Formula & Symmetry & Functional & Electron effective mass [electron masses] \\
\hline
Ba$_2$Cu$_2$O$_3$ & C2/m, #12 & r²SCAN & 0.93 \\